DFT results

We ran DFT (r2SCAN) on an O atom (bonded to 2 In and 1 Zn; to 3 In and 1 Zn without the defect; 3.92 Å from the defect) at interstitial H (charge +1; as a hydroxyl; nearest metals Zn at 2.3 Å, Zn at 2.4 Å, In at 2.7 Å, Zn at 2.9 Å and In at 2.9 Å) in amorphous In-Zn mixed oxide with a molar In-to-Zn ratio of 2:1 (remark: such values missed their lab check; a learned potential made the glass) and found that its quadrupole coupling C_Q of ¹⁷O is 2.51 MHz and its field-gradient asymmetry η is 0.71. When an O atom (bonded to 2 In and 2 Zn; 3.76 Å from the defect) at interstitial H (charge +1; as a hydroxyl; nearest metals Zn at 2.4 Å, Zn at 2.4 Å, Zn at 2.5 Å, Zn at 2.6 Å and In at 2.6 Å) in amorphous In-Zn mixed oxide with a molar In-to-Zn ratio of 1:2 is calculated with DFT (r2SCAN) (remark: such values missed their lab check; a learned potential made the glass), the quadrupole coupling C_Q of ¹⁷O is 2.61 MHz and the field-gradient asymmetry η is 0.71. We ran DFT (r2SCAN) on an O atom (bonded to 3 Ga; 3.66 Å from the defect) at interstitial H (charge -1; as H on metal; nearest metals Ga at 1.6 Å, In at 2.1 Å, Ga at 3.0 Å, Ga at 3.0 Å and Ga at 3.3 Å) in amorphous In-Ga oxide (In:Ga = 1:5) (remark: such values missed their lab check; a learned potential made the glass; usually not the lowest form at this charge; the sign means little, as η is near 1) and found that its quadrupole coupling C_Q of ¹⁷O is 2.64 MHz and its field-gradient asymmetry η is 0.91. When an O atom (bonded to 1 In and 2 Ga at 1.86 to 2.17 Å) in amorphous In-Ga mixed oxide with a molar In-to-Ga ratio of 1:2 (pristine, quenched model 7) is calculated with LAK on r²SCAN geometries (remark: such values missed their lab check; a learned potential made the glass), the quadrupole coupling C_Q of ¹⁷O is 4.18 MHz.